{"formula": "aluminum-doped tetragonal ZrO2 (space group P42/nmc) with Al on 12.5% of its cation sites and compensating vacancies on 3.12% of its O sites", "case": "epitaxially strained to the (001) plane of the polar phase at +2% biaxial strain, in its own lowest-energy orientation, single Zr28Al4O62 SQS", "xc": "r²SCAN+rVV10", "remark": "the tetragonal cell is distorted, and is tetragonal only on average", "mean BEC of Al [e]": 3.14, "mean BEC of Zr [e]": 5.23, "mean BEC of O [e]": -2.56}